First-principles data

Calculations on cubic SnPtZn (F-43m) with PBEsol yield an elastic constant C44 of 28.64 GPa, a Drude plasma energy (mean over directions) of 7.951 eV, a resistivity times mean free path, ρλ (mean over directions) of 8.736 10⁻¹⁶ Ω m², a Poisson's ratio (Hill average) of 0.409, a longitudinal speed of sound in a polycrystal of 3.754 km/s and a transverse speed of sound in a polycrystal of 1.475 km/s.
With MACE-MPA-0 (machine-learned potential), we obtain for tetragonal AlMoNbW (P4mm) an elastic constant C44 of 55.38 GPa, a Poisson's ratio (Hill average) of 0.358, a longitudinal speed of sound in a polycrystal of 5.302 km/s, a transverse speed of sound in a polycrystal of 2.495 km/s and an elastic Debye temperature of 330.7 K.
With SevenNet-0 (machine-learned potential), we obtain for tetragonal Hg3La2Ca (P4/mmm) an elastic constant C44 of 12.96 GPa, a Poisson's ratio (Hill average) of 0.395, a longitudinal speed of sound in a polycrystal of 2.527 km/s, a transverse speed of sound in a polycrystal of 1.054 km/s and an elastic Debye temperature of 115.1 K.
With PET-OMAD-S (machine-learned potential), we obtain for Hf2NbCN2 (I4/mmm) an elastic constant C44 of 142.1 GPa, a Poisson's ratio (Hill average) of 0.222, a longitudinal speed of sound in a polycrystal of 6.492 km/s, a transverse speed of sound in a polycrystal of 3.880 km/s and an elastic Debye temperature of 569.3 K.
With PET-OMat-S (machine-learned potential), we obtain for tetragonal Zn2Co3Hf (P4/mmm) an elastic constant C44 of 79.19 GPa, a Poisson's ratio (Hill average) of 0.314, a longitudinal speed of sound in a polycrystal of 4.773 km/s, a transverse speed of sound in a polycrystal of 2.485 km/s and an elastic Debye temperature of 350.7 K.
With SevenNet-0 (machine-learned potential), we obtain for tetragonal CuZrMg2 (P4/mmm) (remark: doubtful: it relaxed to a cell whose proportions differ from the given one's by over 8%) an elastic constant C44 of 36.46 GPa, a Poisson's ratio (Hill average) of 0.372, a longitudinal speed of sound in a polycrystal of 4.458 km/s, a transverse speed of sound in a polycrystal of 2.009 km/s and an elastic Debye temperature of 256.7 K.
Calculations on GaAlNP (R3m) with PBEsol yield an elastic constant C44 of 51.90 GPa, a Poisson's ratio (Hill average) of 0.296, a Vickers hardness (empirical estimate) of 7.809 GPa, a longitudinal speed of sound in a polycrystal of 6.845 km/s, a transverse speed of sound in a polycrystal of 3.685 km/s and an elastic Debye temperature of 491.8 K.
Calculations on trigonal AlPd2Mg6 (P-3m1) with PET-MAD-S 1.6 (machine-learned potential) yield an elastic constant C44 of 20.05 GPa, a Poisson's ratio (Hill average) of 0.332, a longitudinal speed of sound in a polycrystal of 4.878 km/s, a transverse speed of sound in a polycrystal of 2.448 km/s and an elastic Debye temperature of 312.2 K.
With HSE06, we obtain for trigonal Ru2TiCN2 (P-3m1) an elastic constant C44 of 24.20 GPa, a Poisson's ratio (Hill average) of 0.373, a longitudinal speed of sound in a polycrystal of 6.714 km/s, a transverse speed of sound in a polycrystal of 3.022 km/s and an elastic Debye temperature of 471.5 K.
Calculations on tetragonal CuMgN (P4_2/mmc) with PBEsol yield an elastic constant C44 of 37.16 GPa, a Poisson's ratio (Hill average) of 0.291, a longitudinal speed of sound in a polycrystal of 6.634 km/s, a transverse speed of sound in a polycrystal of 3.599 km/s and an elastic Debye temperature of 519.2 K.
Calculations on hexagonal RhMoP (P-62m) with MACE-MPA-0 (machine-learned potential) yield an elastic constant C44 of 117.9 GPa, a Poisson's ratio (Hill average) of 0.353, a longitudinal speed of sound in a polycrystal of 6.797 km/s, a transverse speed of sound in a polycrystal of 3.241 km/s and an elastic Debye temperature of 455.2 K.
With MACE-MPA-0 (machine-learned potential), we obtain for tetragonal AgLaOSe (P4/nmm) an elastic constant C44 of 25.48 GPa, a Poisson's ratio (Hill average) of 0.300, a longitudinal speed of sound in a polycrystal of 3.958 km/s, a transverse speed of sound in a polycrystal of 2.114 km/s and an elastic Debye temperature of 258.5 K.
Calculations on rhombohedral ordered ZnSe0.25Te0.75 (R3m) with PET-OMAD-S (machine-learned potential) yield an elastic constant C44 of 20.57 GPa, a Poisson's ratio (Hill average) of 0.298, a longitudinal speed of sound in a polycrystal of 3.831 km/s, a transverse speed of sound in a polycrystal of 2.055 km/s and an elastic Debye temperature of 228.9 K.
Calculations on YScZr (I4mm) with SevenNet-l3i5 (machine-learned potential) yield an elastic constant C44 of 14.43 GPa, a Poisson's ratio (Hill average) of 0.398, a longitudinal speed of sound in a polycrystal of 4.088 km/s, a transverse speed of sound in a polycrystal of 1.682 km/s and an elastic Debye temperature of 190.3 K.
With PBEsol+D3(BJ), we obtain for KInCl2 (R-3m) (remark: doubtful: it relaxed to a cell whose proportions differ from the given one's by over 8%) an elastic constant C44 of -8.77 GPa.
With rigid-ion Morse (force field), we obtain for rhombohedral SnNiO3 (R3c) (remark: not the ground state) an elastic constant C44 of 105.2 GPa, a Poisson's ratio (Hill average) of 0.273, a longitudinal speed of sound in a polycrystal of 6.888 km/s, a transverse speed of sound in a polycrystal of 3.852 km/s and an elastic Debye temperature of 572.8 K.
Calculations on tetragonal MoTiZr (I4mm) with PBEsol yield an elastic constant C44 of -12.34 GPa, a Drude plasma energy (mean over directions) of 4.429 eV, a Drude plasma energy (in the basal plane) of 4.961 eV, a Drude plasma energy (along c) of 3.104 eV, a resistivity times mean free path, ρλ (mean over directions) of 7.441 10⁻¹⁶ Ω m² and a resistivity times mean free path, ρλ (in the basal plane) of 6.064 10⁻¹⁶ Ω m².
With PBEsol, we obtain for cubic Sc2CuPd (Fm-3m) an elastic constant C44 of 49.00 GPa, a Poisson's ratio (Hill average) of 0.340, a longitudinal speed of sound in a polycrystal of 5.101 km/s, a transverse speed of sound in a polycrystal of 2.511 km/s and an elastic Debye temperature of 326.1 K.
With PET-OMat-S (machine-learned potential), we obtain for SrCuNiP2 (I-4m2) an elastic constant C44 of 78.27 GPa, a Poisson's ratio (Hill average) of 0.231, a longitudinal speed of sound in a polycrystal of 5.510 km/s, a transverse speed of sound in a polycrystal of 3.260 km/s and an elastic Debye temperature of 426.8 K.
Calculations on hexagonal PtCaSi2 (P6_3/mmc) with MACE-MPA-0 (machine-learned potential) yield an elastic constant C44 of 36.67 GPa, a Poisson's ratio (Hill average) of 0.303, a longitudinal speed of sound in a polycrystal of 4.255 km/s, a transverse speed of sound in a polycrystal of 2.262 km/s and an elastic Debye temperature of 284.0 K.
Calculations on trigonal GaTaHfC (P-3m1) with PET-OMAD-S (machine-learned potential) yield an elastic constant C44 of 119.8 GPa, a Poisson's ratio (Hill average) of 0.242, a longitudinal speed of sound in a polycrystal of 4.846 km/s, a transverse speed of sound in a polycrystal of 2.828 km/s and an elastic Debye temperature of 379.3 K.
Calculations on Ag2HfAs2 (P-3m1) with PET-OMat-S (machine-learned potential) yield an elastic constant C44 of 50.21 GPa, a Poisson's ratio (Hill average) of 0.321, a longitudinal speed of sound in a polycrystal of 3.966 km/s, a transverse speed of sound in a polycrystal of 2.037 km/s and an elastic Debye temperature of 249.0 K.
With PET-OMat-S (machine-learned potential), we obtain for tetragonal VGaO4 (I-4) an elastic constant C44 of 17.93 GPa and a Poisson's ratio (Hill average) of 0.081.
With PET-OMAD-S (machine-learned potential), we obtain for trigonal Zr3CN2 (P-3m1) an elastic constant C44 of 171.7 GPa, a Poisson's ratio (Hill average) of 0.240, a longitudinal speed of sound in a polycrystal of 7.663 km/s, a transverse speed of sound in a polycrystal of 4.482 km/s and an elastic Debye temperature of 644.5 K.
With PBEsol, we obtain for trigonal ScSrNaF6 (P312) an elastic constant C44 of 35.07 GPa, a Poisson's ratio (Hill average) of 0.308, a longitudinal speed of sound in a polycrystal of 5.061 km/s, a transverse speed of sound in a polycrystal of 2.667 km/s and an elastic Debye temperature of 356.7 K.
Calculations on trigonal Ga6N2PAs3 (P3m1) with PBEsol yield an elastic constant C44 of 41.95 GPa, a Poisson's ratio (Hill average) of 0.294, a Vickers hardness (empirical estimate) of 6.248 GPa, a longitudinal speed of sound in a polycrystal of 5.165 km/s, a transverse speed of sound in a polycrystal of 2.789 km/s and an elastic Debye temperature of 351.9 K.
Calculations on tetragonal Ti2Zr3Zn (P4/mmm) with PET-OMat-S (machine-learned potential) yield an elastic constant C44 of 53.19 GPa, a Poisson's ratio (Hill average) of 0.371, a longitudinal speed of sound in a polycrystal of 4.521 km/s, a transverse speed of sound in a polycrystal of 2.044 km/s and an elastic Debye temperature of 253.5 K.
Calculations on tetragonal PbSrCl4 (P4/mmm) with SevenNet-0 (machine-learned potential) yield an elastic constant C44 of 6.89 GPa, a Poisson's ratio (Hill average) of 0.350, a longitudinal speed of sound in a polycrystal of 3.417 km/s, a transverse speed of sound in a polycrystal of 1.641 km/s and an elastic Debye temperature of 177.7 K.
Calculations on tetragonal AlAg6Mg (P4/mmm) with PET-MAD-S 1.6 (machine-learned potential) yield an elastic constant C44 of 39.41 GPa, a Poisson's ratio (Hill average) of 0.366, a longitudinal speed of sound in a polycrystal of 3.589 km/s, a transverse speed of sound in a polycrystal of 1.649 km/s and an elastic Debye temperature of 214.4 K.
With PBEsol, we obtain for RbNaLiSb (R3m) an elastic constant C44 of 3.99 GPa, a Poisson's ratio (Hill average) of 0.238, a longitudinal speed of sound in a polycrystal of 2.962 km/s, a transverse speed of sound in a polycrystal of 1.736 km/s and an elastic Debye temperature of 175.8 K.
Calculations on tetragonal LiNaSe (P4_2/mmc) with PET-MAD-S 1.6 (machine-learned potential) yield an elastic constant C44 of 9.06 GPa, a Poisson's ratio (Hill average) of 0.294, a longitudinal speed of sound in a polycrystal of 4.220 km/s, a transverse speed of sound in a polycrystal of 2.279 km/s and an elastic Debye temperature of 269.3 K.
With PET-OMat-S (machine-learned potential), we obtain for rhombohedral VZr3C2N2 (R-3m) (remark: not the ground state) an elastic constant C44 of 159.8 GPa, a Poisson's ratio (Hill average) of 0.230, a longitudinal speed of sound in a polycrystal of 7.968 km/s, a transverse speed of sound in a polycrystal of 4.717 km/s and an elastic Debye temperature of 683.2 K.